Ca3La2Pd2 (C2/c) by r2SCAN => mean atomic volume 31.2 Å^3/atom
KSeO2F (Pc) by r²SCANh => mean atomic volume 17.4 Å^3/atom
NaGa5Ti2O12 (Pbam) by r2SCAN => mean atomic volume 11.0 Å^3/atom
Th2O2Te (I4/mmm) by r2SCAN => mean atomic volume 20.8 Å^3/atom